DFT results

Cs₃F₂Br (P3̄m1) / MGGAC / hole mass (harmonic mean over directions) 2.746 m_e
LuHfSbO₆ (P312) / DFT-PBEsol (remark: doubtful: two programs disagree under PBEsol) / hole mass (harmonic mean over directions) 2.581 m_e
MnScAlS2Se2 (P1) / LDA+U (remark: doubtful) / hole mass (harmonic mean over directions) 1.785 m_e
AuIrO₂ (P6₃/mmc) / SG4 / hole mass (harmonic mean over directions) 3.073 m_e / shear modulus (Hill average) 42.48 GPa / Young's modulus (Hill average) 119.0 GPa / elastic constant C11 260.7 GPa / elastic constant C12 141.3 GPa
Ca₂AlBiO₆ (R3) / MS-PBEl (remark: doubtful) / hole mass (harmonic mean over directions) 3.417 m_e
ZnPb₃Te₄ (R3m) / DFT-PBEsol / hole mass (harmonic mean over directions) 0.403 m_e
CsRbK₂BeAs₂ (R3m) / LDA+SOC / hole mass (harmonic mean over directions) 1.299 m_e / highest zone-centre vibration of the computed cell 798.1 cm⁻¹ / energy of mixing from Cs2K2BeAs2 and Rb2K2BeAs2 in the R-3m structure 4.119 meV/atom
CsNaPbF₆ (P312) / r²SCAN+rVV10 (remark: doubtful) / hole mass (harmonic mean over directions) 3.638 m_e
BaCaAuAs (F-43m) / TM / hole mass (harmonic mean over directions) 0.265 m_e
InGa2Al2As5 (I-4m2) / MGGAC / hole mass (harmonic mean over directions) 0.275 m_e
Mg₂Zn₄Se₃Te₃ (P3m1) / OFR2 / hole mass (harmonic mean over directions) 0.373 m_e
HfTi₂Pt₄Bi₄ (I4̄2m) / DFT-PBEsol / hole mass (harmonic mean over directions) 0.636 m_e / shear modulus (Hill average) 38.03 GPa / Young's modulus (Hill average) 102.8 GPa / elastic constant C11 158.9 GPa / elastic constant C12 98.74 GPa